Compound; Case; Theory; Remark; Transition level above valence band of amorphous InGaZnO4 (+2/+1) [eV]
substitutional carbon (C_O) with additional hydrogen near the a-SiO2/a-InGaZnO4 heterointerface; 2.2 Å into the amorphous InGaZnO4 from interface 2; HSE06; "one site in one model; a metastable level; the glass itself may hold the carrier; includes a wider rearrangement of the stack; this method missed its lab check"; 2.13